First-principles data

compound, case, theory, remark, harmonic wavenumber [cm-1]
2×1-reconstructed (100) face of silicon with one hydrogen atom chemisorbed on every dimer atom, "band of the symmetric Al-C stretch of CH3 bonded to Al (mixed with the rock of CH3 bonded to Al; one mode per cell) at the reacting site after the step Si-H* + AlMe3 → Si-AlMe2* + CH4, A_cell = 1.2 nm²", rev-vdW-DF2, the product may have lower forms, 563